First-principles data

When the (001) facet of tetragonal SrPd4Si2 [P42/mnm] (5.6 Å film) is calculated with LDA (remark: doubtful: it includes the strain energy of another functional's geometry), the surface energy per unit area is 1.67 J m-2.

When tetragonal Pd3Al [I4/mcm] is calculated with GGA-PBEsol, the atomic volume is 14.3 A^3/atom.

We ran HSE12s on the (100) facet of tetragonal PdAu4Ag3 [I4/mmm] (8.1 Å film) and found that its calculated electronic band gap is 0.00 eV.

When the (11-20) surface of ScInSe2 [R3m] (5.7 Å film) is calculated with HSE, the calculated electronic band gap is 1.64 eV.

We ran vdW-DF on the (001) facet of orthorhombic MgLa2 [Cmcm] (14.3 Å film) (remark: doubtful: the cells may differ in a second way, such as a distortion that only some of them made, so their differences needn't come from the stated change) and found that its density of states within about 0.2 eV of the Fermi energy is 1.225 states/eV per atom.

When the (101) facet of tetragonal V4MoIr5 [P4/mmm] (5.4 Å film) is calculated with HSE, the workfunction is 4.48 eV.

When monoclinic VH4O2ICl [Cm] is calculated with r²SCAN (remark: not the ground state), the total magnetic moment per atom is 0.33 μB per atom.

We ran HSE on a Cd_Pd center in tetragonal Pd2AuAl [P4/mmm] (1 in 16) and found that its density of states within about 0.4 eV of the Fermi energy is 0.262 states/eV per atom.